DFT results

| Crystal | Case | Method | Remark | log10 of the rate constant in s⁻¹ from the adsorbed state at 800 °C | log10 of the rate constant in s⁻¹ from the adsorbed state at 1000 °C |
|---|---|---|---|---|---|
| Cl-terminated Si(001)-(2×1) stepped surface whose SB step edges are rebonded | reaction Si2H6(g) + Cl* → SiH3* + SiH3Cl(g) (exchange with a surface group; the two bonds swap partners) at a surface Si atom that is rebonded to a step, 4.73 nm² cell | transition-state theory on HSE06-D3(BJ)//r²SCAN+rVV10 | not checked against measurements | 1.3 | 2.9 |